Calculated properties

| Formula | System | Theory | Remark | Result |
|---|---|---|---|---|
| amorphous 1:4:1 indium-gallium-zinc oxide | O atom (bonded to 1 In and 2 Ga; 2.71 Å from the defect) at interstitial H (charge -1; as H on metal; nearest metals In at 1.8 Å, Ga at 2.2 Å, Ga at 2.5 Å, Ga at 2.7 Å and In at 2.8 Å) | LAK on r2SCAN geometries | such values missed their lab check; a learned potential made the glass; usually not the lowest form at this charge; includes a lasting rearrangement of the glass; the sign means little, as η is near 1 | ¹⁷O C_Q 5.60 MHz |
| amorphous 1:1:4 indium-gallium-zinc oxide | O atom (neighbours Zn at 1.94 Å (which has 4 O), Zn at 1.98 Å (4 O), Zn at 2.01 Å (4 O), Zn at 2.17 Å (5 O); 2.06 Å from the defect) at an O vacancy (charge +2; the missing O was bonded to 4 Zn; nearest metals Zn at 1.9 Å, Zn at 2.0 Å, Zn at 2.2 Å, Zn at 2.5 Å and Zn at 3.4 Å) | HSE06 on r2SCAN geometries | such values missed their lab check; a learned potential made the glass; includes a lasting rearrangement of the glass; the sign means little, as η is near 1 | ¹⁷O C_Q -2.98 MHz; EFG asymmetry parameter η 1 |
| amorphous Ga-Zn mixed oxide with a molar Ga-to-Zn ratio of 1:2 | O atom (bonded to 4 Zn; 3.94 Å from the defect) at interstitial H (charge +1; as a hydroxyl; nearest metals Ga at 2.4 Å, Zn at 2.4 Å, Zn at 2.5 Å, Zn at 2.9 Å and Zn at 3.0 Å) | HSE06 on r2SCAN geometries | such values missed their lab check; a learned potential made the glass; includes a lasting rearrangement of the glass | ¹⁷O C_Q -1.71 MHz |
| amorphous In2O3 | O atom (bonded to 3 In; 3.09 Å from the defect) at an O vacancy (charge 0; the missing O was bonded to 4 In; nearest metals In at 2.0 Å, In at 2.2 Å, In at 2.5 Å, In at 2.5 Å and In at 3.4 Å) | LAK on r2SCAN geometries | such values missed their lab check; a learned potential made the glass; it may ionize in a larger cell | ¹⁷O C_Q 5.21 MHz |